Calculated properties

DFT (r2SCAN) gives the (0001) surface of Mn3Ir in P63/mmc a work function of 4.56 eV. DFT (r2SCAN) predicts that AuC<sub>3</sub>V<sub>4</sub> in P6<sub>3</sub>/mmc, #194 has a magnetic moment of 0.00 μB per atom. HSEsol predicts that Al<sub>7</sub>Ba<sub>16</sub>GeS<sub>40</sub>Sb<sub>7</sub>Ti in Cm, #8 has a computed band gap with spin-orbit coupling of 2.00 eV, a density of 4.07 g/cm³ and an energy above competing phases of 17 meV/atom. HSEsol predicts that PtMo2O8 in Pnnm has a computed band gap of 3.55 eV. DFT (r2SCAN) predicts that KO<sub>3</sub>SbSn in P2<sub>1</sub>3, #198 has a magnetic moment of 0.00 μB per atom. DFT (r2SCAN) gives As<sub>3</sub>GaGeZn in C222<sub>1</sub>, #20 an electronic permittivity by r2SCAN of 12.86. DFT (r2SCAN) gives Co<sub>2</sub>Hf<sub>5</sub>Ni<sub>10</sub> in Imm2, #44 a density of 11.29 g/cm³, an energy above competing phases of 139 meV/atom, a cohesive energy of 5.50 eV/atom and a states at Fermi level of 0.69 per eV per atom. DFT (r2SCAN) gives Ni<sub>5</sub>Pa in F-43m, #216 a root-mean-square Fermi velocity of 1.80 10⁵ m/s, a plasma frequency along a of 2.37 eV, a plasma frequency along b of 2.37 eV and a plasma frequency along c of 2.37 eV. DD-RSH-CAM, as a correction to r²SCAN predicts that the (10-11) face of Li<sub>6</sub>O<sub>2</sub>Te in P-31m, #162 has an ionisation energy by DD-RSH-CAM at the most stable face of 5.58 eV and an electron affinity by DD-RSH-CAM of 0.83 eV. DFT (r2SCAN) gives CaN<sub>2</sub>OZr<sub>2</sub> in P4/nmm, #129 a magnetic moment of 0.00 μB per atom. r²SCAN+U gives Ba<sub>2</sub>CoO<sub>6</sub>Sb in Amm2, #38 a mass that the first step gives off as O2 of 1.0 %. DFT (r2SCAN) predicts that YCuF4 in I41/a has a volume of 13.1 Å³ per atom. DFT (r2SCAN) predicts that Sc4NiAu3Pb4 in I-42m has a density of 10.07 g/cm³, an energy above competing phases of -20 meV/atom, a cohesive energy of 4.15 eV/atom and a states at Fermi level of 0.27 per eV per atom. r²SCAN+rVV10 gives the (201) face of Ge<sub>24</sub>MoNaSn<sub>6</sub>Te<sub>32</sub> in Cm, #8 a surface energy of 0.38 J/m². RPBE gives the (001) face of Co<sub>4</sub>Ga<sub>3</sub>Ta in Pmmn, #59 (remark: on (001), O next to Co and Ga, H to Co) an energy of H2O's fragments side by side in RPBE of 0.22 eV. r²SCAN+rVV10 gives BaN<sub>2</sub>Ta in P2<sub>1</sub>/m, #11 a magnetic moment of 0.00 μB per atom.